Computed values

| compound | system | method | remark | result |
|---|---|---|---|---|
| regular Si-Si bond with added OH near the interface of nitrided SiO2 on Si(001) | at a depth of 1.2 Å in the Si from interface 1 | HSE06 | one site in one model | net magnetic moment (spin only) in charge state -1 0.00 μ_B |
| gaseous WFCl5 | name: pentachlorofluorotungsten | binary-encounter-Bethe (BEB) theory on G0W0 levels//ωB97X-D3(BJ) | not checked against measurements | electron-impact ionisation rate coefficient for Maxwellian electrons at kT = 2 eV 3.4e-16 m³/s; electron-impact ionisation rate coefficient for Maxwellian electrons at kT = 3 eV 3.6e-15 m³/s; electron-impact ionisation rate coefficient for Maxwellian electrons at kT = 5 eV 2.7e-14 m³/s; electron-impact ionisation rate coefficient for Maxwellian electrons at kT = 10 eV 1.5e-13 m³/s |
| the gas-phase protolysis HfF4 + H2O2 → Hf(OOH)F3 + HF | - | ωB97X-D3(BJ) | - | ΔS_rxn at 298 K and 1 bar -3.5 J/(mol K); ΔZPE of reaction -5.2 kJ/mol |
| the reactant complex of the gas-phase protolysis MoCl5 + CH3C(O)OH → Mo(CH3C(O)O)Cl4 + HCl | doublet | ωB97X-D3(BJ) | - | entropy relative to the separated reactants at 298 K and 1 bar -173.0 J/(mol K); net Hirshfeld charge on the first reactant moiety -0.15 e; total spin population on the atoms of the first reactant 0.98 |
| bare Si₀.₅Ge₀.₅(100) in the p(2×2) buckled-dimer reconstruction | C atom (in C4H10Ga; bonded to 3 H and C; one of 2 alike) of reacted GaEt3 (split into C4H10Ga (on Ge) and C2H5 (on Si)), coverage 0.82 × 10¹⁴ cm⁻² | r²SCAN ΔSCF on r²SCAN+rVV10 geometries | its lab check passed, but had no case like this; one random arrangement of the alloy; other products may be lower | EB(C 1s) (adsorbate-free surface E_vac = 0, calibrated to one experimental line) 289.51 eV |
| metal-insulator-metal stack (amorphous Al₂O₃, W(110) electrodes, O excess of 6.2 atoms/nm²) | W atom (bonded to 2 O at 2.06 to 2.14 Å, 1 N at 2.13 Å and 6 W at 2.69 to 3.24 Å; bonded to the added N; in the electrode's outer plane) at N on O's site (1.2 Å outside the electrode's outer plane) in a stack | r2SCAN | one small model of the interface; the stack has a lower, rebuilt form | ground-state Bader charge of W 0.94 e |
| Pca2₁ ZrO₂ with Mg on 6.25% and W on 6.25% of the cation sites | zero external stress, random alloy modelled by one Zr₂₈Mg₂W₂O₆₄ SQS | LDA | - | one third of the trace of the static dielectric tensor at fixed strain 25.3; εaa(0) at fixed strain, a being the long axis 21.6; κ along b (static, fixed strain) 27.2; clamped static relative permittivity along the polar axis c 27.1 |
| bixbyite Y₂O₃ | Ti dopant on an Y site, charge +2, spin 1/2, on the Y site with 6 O at a mean 2.28 Å, about C1 symmetry, nucleus: O with 1 Ti at 1.90 Å and 3 Y at 2.40 to 2.54 Å, 2.83 Å from the atom with the most spin | DD-PBE0 on HSE06 geometries | - | ¹⁷O isotropic hyperfine coupling constant -7.83 MHz; anisotropic ¹⁷O hyperfine coupling constant b (A∥ = a + 2b) -8.27 MHz; electric quadrupole interaction constant eQV_zz/h of O-17 -1.61 MHz; Voronoi spin population of the atom 0.047 electrons |
| hydroxylated alpha-Al₂O₃ (0001) carrying 15.3 × 10¹⁴ bridging OH/cm² | band of the bend of OH bonded to two Al (mixed with the bend of OH bonded to two Al and Hf; the highest in wavenumber of 3 such; one mode per cell) at the reacting site before the step O-H* + (O)2HfCl2* → (O)3HfCl* + HCl (earlier: HfCl4 binds at O-H and loses Cl as HCl, then the grafted group loses Cl as HCl to another O-H), computational cell 1.4 nm² in area | PBEsol | such values missed their lab check in r2SCAN+rVV10 | harmonic frequency 1039 cm-1 |
| transition state for H penetration into the Al-terminated NiAl(100) surface | 1.5 H atoms per nm², between the lowest-energy site up to 2.15 Å below the surface and the lowest-energy site 2.15–4.3 Å below it | rev-vdW-DF2 | - | height h of H above the top atoms of the bare surface -2.00 Å; distance from the hydrogen atom to its nearest nickel neighbor 1.53 Å; distance from the hydrogen atom to its nearest aluminum neighbor 1.90 Å; Bader charge of the hydrogen atom -0.56 e |
| monoclinic HfO₂(001) after amination, with bridge-bonded NH₂ at 3.8 nm⁻² and bridge-bonded OH at 3.8 nm⁻² | surface Hf atom (bonded to 5 O and N, and to Cl of the adsorbate; 1.2 Å below the adsorbate-free surface's top heavy atom) beside intact adsorbed MoO2Cl2, coverage 0.95 × 10¹⁴ cm⁻² | HSE06 ΔSCF on r²SCAN+rVV10 geometries | its lab check passed, but had no case like this; the surface is metastable, as it has a lower form; its calibration, in a metal, may not carry over; less sure for a transition metal in a compound | EB(Hf 4f7/2) (adsorbate-free surface E_vac = 0, calibrated to one experimental line) 20.83 eV |
| luzonite-type Ga₃AlAs₄ | Pd dopant on an Al site, ordered alloy | r²SCAN with HSE06 band edges | - | zero-phonon line (ZPL) for electron capture at q = 0 0.93 eV |
| dissociation of adsorbed CH₃CH₂I into adsorbed CH₃CHI and H on CH₂CHCHCH₂-precovered Mo(110) (1.8 CH₂CHCHCH₂ per nm²) | slab area 1.12 × 10⁻¹⁴ cm² per cell | harmonic transition-state theory on rev-vdW-DF2 | this method missed its lab check on clean surfaces' barriers; the layer has a lower arrangement that the search missed; only an estimate, as no saddle converged; may be too fast, as any rise to the separated fragments isn't counted; a reactant or product has no intact minimum; further bonds break past the saddle | log10 kf(200 °C) in s⁻¹ 12.0; log10 kf(300 °C) in s⁻¹ 12.1; log10 kf(400 °C) in s⁻¹ 12.2 |
| reaction RhCl(CO)₂* → RhCl(CO)* + CO* on the Al/Rh termination of RhAl(110) precovered by H at 11.9 per nm² | slab area 1.01 × 10⁻¹⁴ cm² per cell | rev-vdW-DF2 | this method missed its lab check on clean surfaces' barriers; the saddle has no imaginary mode on a rigid slab | Ea from the adsorbed reactant 0.95 eV; apparent activation energy relative to the gas-phase reactant -2.06 eV; ΔETS relative to the clean surface (gas-phase reference for both) 1.09 eV |
| Mg_i in amorphous CaMgSi₂O₆ | q = +2, mean over supercells | r²SCAN+rVV10 on r²SCAN geometries | not checked against measurements; a learned potential made the glass; a lower path may be missing | migration barrier over 10 Å from the lowest-energy site 2.29 eV |
| AlH(CH₃) on the Al/Sc-terminated (111) surface of Al₃Sc at an initial Cl coverage of 8.6 atoms nm⁻² | slab area 1.16 × 10⁻¹⁴ cm² per cell | r²SCAN+rVV10//rev-vdW-DF2 | the same calculation in rev-vdW-DF2 missed its lab check on clean surfaces; an adsorbed state may be short-lived; it binds differently on the clean surface | adsorption energy penalty vs. the clean surface (positive = weaker binding) 0.30 eV |